Computed values

ReFeP (space group Pnma), (010) surface, 3.7 Å film; PBEsol; calculated energy gap: 0.00 eV
KNaCd2BiSb (space group Cm); PBEsol; calculated energy gap: 0.00 eV